DFT results

We ran DFT-r2SCAN on ZnGa2Se2S2 (C2) and found that its rms displacement at 298 K (Zn, a) is 0.105 Å, its rms displacement at 298 K (Zn, b) is 0.113 Å, its rms displacement at 298 K (Zn, c) is 0.108 Å, its rms displacement at 298 K (Ga, a) is 0.096 Å, its rms displacement at 298 K (Ga, b) is 0.094 Å and its rms displacement at 298 K (Ga, c) is 0.098 Å.
We ran DFT-r2SCAN on BaGa₂SiS₆ (No. 1) and found that its rms displacement at 298 K (Ba, a) is 0.143 Å, its rms displacement at 298 K (Ba, b) is 0.147 Å, its rms displacement at 298 K (Ba, c) is 0.143 Å, its rms displacement at 298 K (Ga, a) is 0.105 Å, its rms displacement at 298 K (Ga, b) is 0.099 Å and its rms displacement at 298 K (Ga, c) is 0.097 Å.
We ran DFT-r2SCAN on Ho(CH₃ON)₂(HCO₂)₃ (No. 5) and found that its rms displacement at 298 K (O, a) is 0.134 Å, its rms displacement at 298 K (O, b) is 0.152 Å and its rms displacement at 298 K (O, c) is 0.137 Å.
When Ag₂SiTe₃ (No. 9) is calculated with r²SCAN+rVV10, the rms displacement at 298 K (Ag, a) is 0.222 Å, the rms displacement at 298 K (Ag, b) is 0.186 Å, the rms displacement at 298 K (Ag, c) is 0.207 Å, the rms displacement at 298 K (Si, a) is 0.124 Å, the rms displacement at 298 K (Si, b) is 0.117 Å and the rms displacement at 298 K (Si, c) is 0.121 Å.
When Ag2BeGeS4 (I-4) is calculated with DFT-r2SCAN, the rms displacement at 298 K (Ag, c) is 0.167 Å, the rms displacement at 298 K (Ag, perpendicular to c) is 0.151 Å, the rms displacement at 298 K (Be, c) is 0.108 Å, the rms displacement at 298 K (Be, perpendicular to c) is 0.107 Å, the rms displacement at 298 K (Ge, c) is 0.091 Å and the rms displacement at 298 K (Ge, perpendicular to c) is 0.091 Å.
When Cu2ZnSiTeS3 (Cm) is calculated with DFT-r2SCAN, the rms displacement at 298 K (Cu, a) is 0.119 Å, the rms displacement at 298 K (Cu, b) is 0.128 Å, the rms displacement at 298 K (Cu, c) is 0.116 Å, the rms displacement at 298 K (Zn, a) is 0.103 Å, the rms displacement at 298 K (Zn, b) is 0.113 Å and the rms displacement at 298 K (Zn, c) is 0.108 Å.
When SrRuSbO₆ (No. 149) is calculated with DFT-r2SCAN, the rms displacement at 298 K (O, c) is 0.094 Å and the rms displacement at 298 K (O, perpendicular to c) is 0.086 Å.
When Cu₂CdGeTeS₃ (No. 8) is calculated with DFT-r2SCAN, the rms displacement at 298 K (Ge, a) is 0.091 Å, the rms displacement at 298 K (Ge, b) is 0.095 Å, the rms displacement at 298 K (Ge, c) is 0.090 Å, the rms displacement at 298 K (Te, a) is 0.099 Å, the rms displacement at 298 K (Te, b) is 0.106 Å and the rms displacement at 298 K (Te, c) is 0.108 Å.
We ran DFT-r2SCAN on SrTiTeO₆ (No. 149) and found that its rms displacement at 298 K (O, c) is 0.093 Å and its rms displacement at 298 K (O, perpendicular to c) is 0.087 Å.
When ZnInAsSe (No. 160) is calculated with r²SCAN+rVV10, the rms displacement at 298 K (Zn, c) is 0.118 Å, the rms displacement at 298 K (Zn, perpendicular to c) is 0.126 Å, the rms displacement at 298 K (In, c) is 0.120 Å, the rms displacement at 298 K (In, perpendicular to c) is 0.117 Å, the rms displacement at 298 K (As, c) is 0.108 Å and the rms displacement at 298 K (As, perpendicular to c) is 0.112 Å.
We ran r²SCAN+U on Bi6CoO8(SO4)2 (C2) and found that its rms displacement at 298 K (Bi, a) is 0.094 Å, its rms displacement at 298 K (Bi, b) is 0.090 Å, its rms displacement at 298 K (Bi, c) is 0.093 Å, its rms displacement at 298 K (Co, a) is 0.089 Å, its rms displacement at 298 K (Co, b) is 0.136 Å and its rms displacement at 298 K (Co, c) is 0.089 Å.
We ran r²SCAN+rVV10 on Ag₂CdSiTeSe₃ (No. 8) and found that its rms displacement at 298 K (Se, a) is 0.157 Å, its rms displacement at 298 K (Se, b) is 0.146 Å and its rms displacement at 298 K (Se, c) is 0.143 Å.
When Ba₄Nb₂TeO₁₂ (No. 160) is calculated with DFT-r2SCAN, the rms displacement at 298 K (Ba, c) is 0.083 Å, the rms displacement at 298 K (Ba, perpendicular to c) is 0.083 Å, the rms displacement at 298 K (Nb, c) is 0.060 Å, the rms displacement at 298 K (Nb, perpendicular to c) is 0.065 Å, the rms displacement at 298 K (Te, c) is 0.057 Å and the rms displacement at 298 K (Te, perpendicular to c) is 0.055 Å.
When Ca₂InAlSe₅ (No. 36) is calculated with r²SCAN+rVV10, the rms displacement at 298 K (Al, a) is 0.093 Å, the rms displacement at 298 K (Al, b) is 0.112 Å, the rms displacement at 298 K (Al, c) is 0.102 Å, the rms displacement at 298 K (Se, a) is 0.103 Å, the rms displacement at 298 K (Se, b) is 0.112 Å and the rms displacement at 298 K (Se, c) is 0.109 Å.
When GaPSeS₃ (No. 1) is calculated with DFT-r2SCAN, the rms displacement at 298 K (Ga, a) is 0.104 Å, the rms displacement at 298 K (Ga, b) is 0.106 Å, the rms displacement at 298 K (Ga, c) is 0.104 Å, the rms displacement at 298 K (P, a) is 0.095 Å, the rms displacement at 298 K (P, b) is 0.098 Å and the rms displacement at 298 K (P, c) is 0.093 Å.
When PbSe2O5 (P21/c) is calculated with DFT-r2SCAN, the rms displacement at 298 K (O, a) is 0.146 Å, the rms displacement at 298 K (O, b) is 0.141 Å and the rms displacement at 298 K (O, c) is 0.147 Å.
When CdInAsS (No. 160) is calculated with r²SCAN+rVV10, the rms displacement at 298 K (S, c) is 0.115 Å and the rms displacement at 298 K (S, perpendicular to c) is 0.117 Å.
We ran r²SCAN+U on LuCrO4 (I4122) and found that its rms displacement at 298 K (Lu, c) is 0.063 Å, its rms displacement at 298 K (Lu, perpendicular to c) is 0.070 Å, its rms displacement at 298 K (Cr, c) is 0.057 Å, its rms displacement at 298 K (Cr, perpendicular to c) is 0.068 Å, its rms displacement at 298 K (O, c) is 0.083 Å and its rms displacement at 298 K (O, perpendicular to c) is 0.098 Å.
We ran r²SCAN+rVV10 on V3WSe8 (Cm) and found that its rms displacement at 298 K (V, a) is 0.096 Å, its rms displacement at 298 K (V, b) is 0.072 Å, its rms displacement at 298 K (V, c) is 0.072 Å, its rms displacement at 298 K (W, a) is 0.086 Å, its rms displacement at 298 K (W, b) is 0.071 Å and its rms displacement at 298 K (W, c) is 0.069 Å.
We ran DFT-r2SCAN on NaBiCu₂F₈ (No. 97) and found that its rms displacement at 298 K (Na, c) is 0.126 Å, its rms displacement at 298 K (Na, perpendicular to c) is 0.119 Å, its rms displacement at 298 K (Bi, c) is 0.079 Å, its rms displacement at 298 K (Bi, perpendicular to c) is 0.087 Å, its rms displacement at 298 K (Cu, c) is 0.091 Å and its rms displacement at 298 K (Cu, perpendicular to c) is 0.103 Å.
We ran r²SCAN+rVV10 on CdGaSbTe (No. 160) and found that its rms displacement at 298 K (Cd, c) is 0.137 Å, its rms displacement at 298 K (Cd, perpendicular to c) is 0.158 Å, its rms displacement at 298 K (Ga, c) is 0.129 Å, its rms displacement at 298 K (Ga, perpendicular to c) is 0.119 Å, its rms displacement at 298 K (Sb, c) is 0.120 Å and its rms displacement at 298 K (Sb, perpendicular to c) is 0.113 Å.
We ran r²SCAN+rVV10 on CuInGeSe4 (I-4) and found that its rms displacement at 298 K (Se, c) is 0.113 Å and its rms displacement at 298 K (Se, perpendicular to c) is 0.109 Å.
We ran DFT-r2SCAN on BaBiRuO₆ (No. 149) and found that its rms displacement at 298 K (Ba, c) is 0.085 Å, its rms displacement at 298 K (Ba, perpendicular to c) is 0.110 Å, its rms displacement at 298 K (Bi, c) is 0.094 Å, its rms displacement at 298 K (Bi, perpendicular to c) is 0.073 Å, its rms displacement at 298 K (Ru, c) is 0.094 Å and its rms displacement at 298 K (Ru, perpendicular to c) is 0.071 Å.
When AgCoRhF₆ (No. 149) is calculated with r²SCAN+U, the rms displacement at 298 K (F, c) is 0.153 Å and the rms displacement at 298 K (F, perpendicular to c) is 0.126 Å.
We ran DFT-r2SCAN on SrWON₂ (No. 29) and found that its rms displacement at 298 K (Sr, a) is 0.078 Å, its rms displacement at 298 K (Sr, b) is 0.079 Å, its rms displacement at 298 K (Sr, c) is 0.086 Å, its rms displacement at 298 K (W, a) is 0.052 Å, its rms displacement at 298 K (W, b) is 0.053 Å and its rms displacement at 298 K (W, c) is 0.060 Å.
When Mg4MnSe5 (I-4) is calculated with r²SCAN+rVV10, the rms displacement at 298 K (Mg, c) is 0.125 Å, the rms displacement at 298 K (Mg, perpendicular to c) is 0.125 Å, the rms displacement at 298 K (Mn, c) is 0.125 Å, the rms displacement at 298 K (Mn, perpendicular to c) is 0.125 Å, the rms displacement at 298 K (Se, c) is 0.116 Å and the rms displacement at 298 K (Se, perpendicular to c) is 0.116 Å.
When GeTeSe (No. 1) is calculated with r²SCAN+rVV10, the rms displacement at 298 K (Ge, a) is 0.112 Å, the rms displacement at 298 K (Ge, b) is 0.120 Å, the rms displacement at 298 K (Ge, c) is 0.139 Å, the rms displacement at 298 K (Te, a) is 0.130 Å, the rms displacement at 298 K (Te, b) is 0.140 Å and the rms displacement at 298 K (Te, c) is 0.136 Å.
When FeNbF₆ (No. 2) is calculated with r²SCAN+U, the rms displacement at 298 K (Fe, a) is 0.114 Å, the rms displacement at 298 K (Fe, b) is 0.112 Å, the rms displacement at 298 K (Fe, c) is 0.105 Å, the rms displacement at 298 K (Nb, a) is 0.106 Å, the rms displacement at 298 K (Nb, b) is 0.104 Å and the rms displacement at 298 K (Nb, c) is 0.094 Å.
When MgW₂O₆ (No. 31) is calculated with r²SCAN+U, the rms displacement at 298 K (O, a) is 0.075 Å, the rms displacement at 298 K (O, b) is 0.077 Å and the rms displacement at 298 K (O, c) is 0.080 Å.
When Mg₂MnTe₃ (No. 9) is calculated with r²SCAN+rVV10, the rms displacement at 298 K (Mg, a) is 0.144 Å, the rms displacement at 298 K (Mg, b) is 0.143 Å, the rms displacement at 298 K (Mg, c) is 0.144 Å, the rms displacement at 298 K (Mn, a) is 0.140 Å, the rms displacement at 298 K (Mn, b) is 0.139 Å and the rms displacement at 298 K (Mn, c) is 0.141 Å.
When Ag2InGaTe2Se2 (C2) is calculated with r²SCAN+rVV10, the rms displacement at 298 K (Se, a) is 0.132 Å, the rms displacement at 298 K (Se, b) is 0.148 Å and the rms displacement at 298 K (Se, c) is 0.135 Å.
When Sr₂BiAlSe₅ (No. 36) is calculated with r²SCAN+rVV10, the rms displacement at 298 K (Al, a) is 0.093 Å, the rms displacement at 298 K (Al, b) is 0.106 Å, the rms displacement at 298 K (Al, c) is 0.105 Å, the rms displacement at 298 K (Se, a) is 0.097 Å, the rms displacement at 298 K (Se, b) is 0.111 Å and the rms displacement at 298 K (Se, c) is 0.108 Å.